Computed values

LaFeF6 in Fm-3m by HSE06 hybrid DFT (remark: without LO-TO splitting) -> highest zone-center phonon frequency 610 cm-1
orthorhombic Hf3Co3Ni3In2Ga in Imm2, no. 44 by DFT-LDA -> density of states within about 0.4 eV of the Fermi level 0.842 states/eV per atom, largest spin moment on one atom 0.000 μB
trigonal ScCuSSe in P3m1, no. 156 by DFT-LDA -> mean electron effective mass 0.86 m_e
RhAl4 in R-3m by DFT (PBEsol) (remark: without LO-TO splitting) -> highest zone-center phonon frequency 374 cm-1
monoclinic Sc2InAlN4 in C2/m, no. 12, uniaxial strain ∥ [100]: -2.4% by B1WC -> calculated band gap 2.67 eV
TiNbVW in F-43m by MACE-MPA-0 (machine-learned potential) -> bulk modulus 176 GPa
trigonal Ge4TeSe7 in P3m1, no. 156 by DFT-LDA (remark: doubtful) -> density of states within about 0.4 eV of the Fermi level 0.362 states/eV per atom
SnCdTe2 in P3m1 by DFT-LDA (remark: without LO-TO splitting) -> highest zone-center phonon frequency 177 cm-1
trigonal InAuNiSn in P3m1, no. 156 by HSE06 hybrid DFT -> volume 19.6 Å³/atom
tetragonal AgAu2InSb2 in P-4m2, no. 115 by DFT (PBEsol) -> lowest optical phonon at the zone centre (negative if imaginary) 19.53 cm⁻¹
half-Heusler TiCoAs by r2SCAN meta-GGA -> shear modulus (Hill average) 99.93 GPa, Young's modulus (Hill average) 252.6 GPa, elastic constant C11 306.1 GPa, elastic constant C12 114.4 GPa, elastic constant C44 102.7 GPa
monoclinic HgAsOSe in C2, no. 5 by WC -> formation energy -0.42 eV/atom
RbIrSe2 in P-3m1 by PET-OMat-S (machine-learned potential) -> bulk modulus 54 GPa
tetragonal Ti2WNi in P4/mmm, no. 123 by HSE06 hybrid DFT -> volume 14.7 Å³/atom
trigonal TiMoSi2C4 in P3m1, no. 156, at p = 12 GPa by vdW-DF2 -> volume 11.6 Å³/atom
delta-AuSn in P6_3/mmc, no. 194, uniaxial strain ∥ [11-20]: -0.5% by SOGGA (remark: doubtful: the k-mesh, or the interpolation on it, may be too coarse) -> energy relative to the unstrained cell -0.003 meV/atom, uniaxial stress, positive in tension -0.073 GPa
MnZn3Te4 in P-42m, +1.6% biaxial strain in the (110) plane by HSE06 hybrid DFT -> volume 30.5 Å³/atom
rhombohedral ZnIn2SiO6 in R3, no. 146 by DFT (PBEsol) (remark: without LO-TO splitting) -> highest zone-center phonon frequency 687 cm-1
orthorhombic Ga2Al2N3Sb in Cmm2, no. 35 by DFT (PBEsol) -> elastic Debye temperature 388.7 K
KYTe2 in R-3m by SevenNet-0 (machine-learned potential) -> volume 36.3 Å³/atom
monoclinic Fr2CsK3Br6 in C2/m, no. 12 by PET-MAD-S 1.6+D3(BJ) (machine-learned potential) -> formation energy -2.11 eV/atom
V2Al in I4/mmm by r2SCAN+SOC -> density of states within about 0.2 eV of the Fermi level 0.829 states/eV per atom, mean Fermi velocity 3.024 10⁵ m/s
HfRu2P2 in I4/mmm by DFT-LDA -> formation energy -0.85 eV/atom
orthorhombic titanium(III) oxide in Immm, no. 71 by DFT (PBEsol) -> density of states within about 0.2 eV of the Fermi level 0.475 states/eV per atom, Drude plasma energy (mean over directions) 4.825 eV, resistivity times mean free path, ρλ (mean over directions) 9.809 10⁻¹⁶ Ω m²
tetragonal NiPtAl2 in P4/mmm, no. 123 by r2SCAN meta-GGA -> density of states within about 0.2 eV of the Fermi level 0.403 states/eV per atom, mean Fermi velocity 6.835 10⁵ m/s
hexagonal CrC2 in P6/mmm, no. 191 by r2SCAN+SOC (remark: not the ground state) -> calculated band gap 0.00 eV
rhombohedral LaPtNiZn in R3m, no. 160 by r2SCAN meta-GGA (remark: doubtful: differences from other cells or methods may come from unequal k-meshes, smearings or other settings; without LO-TO splitting) -> highest zone-center phonon frequency 225 cm-1
FeCo3Al2 in P4/mmm by r2SCAN meta-GGA -> net magnetic moment 0.87 μB/atom
tetragonal NbRh in P4/mmm, no. 123 by r2SCAN meta-GGA -> density of states within about 0.2 eV of the Fermi level 0.787 states/eV per atom, mean Fermi velocity 6.301 10⁵ m/s
orthorhombic Rb2PdF3Cl in Amm2, no. 38 by HSE06 hybrid DFT -> calculated band gap 3.72 eV
rhombohedral Pb3Ge4S3Se4 in R3m, no. 160 by DFT (PBEsol) -> formation energy -0.35 eV/atom
rhombohedral RbCrF6 in R-3, no. 148 by HSE06 hybrid DFT -> largest spin moment on one atom 0.899 μB